1. gas-phase dissociation SiMeF⁻ → SiF⁻ + CH3: ωB97M-V//ωB97X-D3(BJ) (remark: not checked against measurements) dissociation energy at 0 K 2.81 eV
2. the gas-phase dissociation SnCl2(OH)⁺ → SnCl2⁺ + OH: ωB97M-V//ωB97X-D3(BJ) (remark: not checked against measurements) dissociation energy at 0 K 3.29 eV
3. gas-phase dissociation MgH(vinyl)⁺ → Mg(vinyl) + H⁺: ωB97M-V//ωB97X-D3(BJ) (remark: not checked against measurements) dissociation energy at 0 K 7.96 eV
4. gas-phase dissociation AuCl(CNMe)⁺ → Au(CNMe)⁺ + Cl, CNMe: methyl isocyanide: ωB97M-V//ωB97X-D3(BJ) (remark: not checked against measurements) dissociation energy at 0 K 1.71 eV
5. unimolecular decomposition of isolated FeO⁺ to Fe and O⁺: ωB97M-V//ωB97X-D3(BJ) (remark: not checked against measurements; the double hybrid and the other functionals disagree) dissociation energy at 0 K 8.94 eV
6. gas-phase reaction W(CF₃)F₅⁻ → WF₅⁻ + CF₃: ωB97M-V//ωB97X-D3(BJ) (remark: not checked against measurements) dissociation energy at 0 K 3.19 eV
7. gas-phase dissociation SiCl(NHMe)⁻ → SiCl⁻ + NHMe: ωB97M-V//ωB97X-D3(BJ) (remark: not checked against measurements) dissociation energy at 0 K 3.30 eV
8. the gas-phase dissociation NbF2Cl3⁺ → NbFCl3⁺ + F: ωB97M-V//ωB97X-D3(BJ) (remark: not checked against measurements) dissociation energy at 0 K 2.00 eV
9. reaction GeClBr₂⁺(g) → GeBr₂⁺(g) + Cl(g): ωB97M-V//ωB97X-D3(BJ) (remark: not checked against measurements) dissociation energy at 0 K 3.40 eV
10. AlH₂Br⁻(g) → AlH₂(g) + Br⁻(g): ωB97M-V//ωB97X-D3(BJ) (remark: not checked against measurements) dissociation energy at 0 K 1.80 eV
11. gas-phase dissociation n-C3F7I⁻ → n-C3F7 + I⁻, parent molecule: heptafluoro-1-iodopropane: ωB97M-V//ωB97X-D3(BJ) (remark: not checked against measurements) dissociation energy at 0 K 0.68 eV
12. gas-phase dissociation Ir(Me-amd)(CO)2⁺ → Ir(Me-amd)(CO)⁺ + CO, Me-amd: N,N'-dimethylacetamidinato: ωB97M-V//ωB97X-D3(BJ) (remark: not checked against measurements) dissociation energy at 0 K 2.15 eV
13. gas-phase dissociation AlMe(acac)⁻ → Al(acac)⁻ + CH3, acac: acetylacetonato: ωB97M-V//ωB97X-D3(BJ) (remark: not checked against measurements; a ground state's spin is unsure) dissociation energy at 0 K 1.92 eV
14. gas-phase fragmentation [Fe(C₄H₆)(CO)]⁺ → [Fe(C₄H₆)]⁺ + CO, ligand: butadiene: ωB97M-V//ωB97X-D3(BJ) (remark: not checked against measurements; far from the other functionals) dissociation energy at 0 K 1.35 eV
15. gas-phase dissociation RhCp(CO)(NMe3)⁻ → Rh(CO)(NMe3) + Cp⁻: ωB97M-V//ωB97X-D3(BJ) (remark: not checked against measurements) dissociation energy at 0 K 1.32 eV
16. gas-phase dissociation IrCp(CO)(NCMe)⁺ → Ir(CO)(NCMe) + Cp⁺, NCMe: acetonitrile: ωB97M-V//ωB97X-D3(BJ) (remark: not checked against measurements) dissociation energy at 0 K 5.43 eV
17. the gas-phase dissociation WO2(OMe)⁺ → WO2 + OCH3⁺ (rearranged): ωB97M-V//ωB97X-D3(BJ) (remark: not checked against measurements; spin-contaminated) dissociation energy at 0 K 3.18 eV
18. breakup of the free Y(SiH₃)Cl₂⁻ ion into separated YCl₂ and SiH₃⁻ fragments: ωB97M-V//ωB97X-D3(BJ) (remark: not checked against measurements) dissociation energy at 0 K 2.58 eV
19. the gas-phase dissociation Cu(OH)(Me-amd)⁻ (rearranged) → Cu(OH) + Me-amd⁻, Me-amd: N,N'-dimethylacetamidinato: ωB97M-V//ωB97X-D3(BJ) (remark: not checked against measurements; the double hybrid and the other functionals disagree) dissociation energy at 0 K 3.08 eV
20. the gas-phase dissociation SbO(OH)⁺ → Sb(OH)⁺ + O: ωB97M-V//ωB97X-D3(BJ) (remark: not checked against measurements) dissociation energy at 0 K 2.94 eV
21. reaction SiH₂FBr⁺(g) → SiHFBr⁺(g) + H(g): ωB97M-V//ωB97X-D3(BJ) (remark: not checked against measurements) dissociation energy at 0 K 1.00 eV
22. gas-phase reaction Mo(PF₃)₅⁻ → Mo(PF₃)₄⁻ + PF₃: ωB97M-V//ωB97X-D3(BJ) (remark: not checked against measurements) dissociation energy at 0 K 2.02 eV
23. the gas-phase dissociation Fe(C4H6)(CO)2⁺ → Fe(CO)2⁺ + 1,3-C4H6, ligand: butadiene: ωB97M-V//ωB97X-D3(BJ) (remark: not checked against measurements; a ground state's spin is unsure) dissociation energy at 0 K 1.52 eV
24. reaction CClI₂⁺(g) → CClI⁺(g) + I(g): ωB97M-V//ωB97X-D3(BJ) (remark: not checked against measurements) dissociation energy at 0 K 2.66 eV
25. the gas-phase dissociation InH(NEt2)⁻ → In(NEt2) + H⁻: ωB97M-V//ωB97X-D3(BJ) (remark: not checked against measurements) dissociation energy at 0 K 1.96 eV
26. the gas-phase dissociation SnBr2I⁻ → SnBrI⁻ + Br: ωB97M-V//ωB97X-D3(BJ) (remark: not checked against measurements) dissociation energy at 0 K 3.60 eV
27. the gas-phase dissociation CoH⁺ → Co⁺ + H: ωB97M-V//ωB97X-D3(BJ) (remark: not checked against measurements; the double hybrid and the other functionals disagree) dissociation energy at 0 K 2.01 eV
28. gas-phase fragmentation of InHI₂⁺ to I⁺ and neutral InHI: ωB97M-V//ωB97X-D3(BJ) (remark: not checked against measurements) dissociation energy at 0 K 3.98 eV
29. the gas-phase dissociation RhMe(CO)2⁺ → Rh(CO)2 + CH3⁺: ωB97M-V//ωB97X-D3(BJ) (remark: not checked against measurements) dissociation energy at 0 K 4.33 eV
30. the gas-phase dissociation RuHF⁺ → RuF + H⁺: ωB97M-V//ωB97X-D3(BJ) (remark: not checked against measurements; unsure, as CCSD(T) disagrees) dissociation energy at 0 K 7.11 eV
31. gas-phase dissociation GaMe(OEt)⁺ → GaMe⁺ + OEt: ωB97M-V//ωB97X-D3(BJ) (remark: not checked against measurements; a structure keeps a stray imaginary mode) dissociation energy at 0 K 3.58 eV
32. GeCl₂I₂⁻(g) → GeCl₂I(g) + I⁻(g): ωB97M-V//ωB97X-D3(BJ) (remark: not checked against measurements) dissociation energy at 0 K 1.87 eV